Simulation summary

compound  system  functional  shortest N(adsorbate)-Pd(surface) bond length [Å]
Pd(111) with adsorbed NH2 and no other surface species or termination layer  molecularly adsorbed at 0.95 per nm²  RPBE  2.08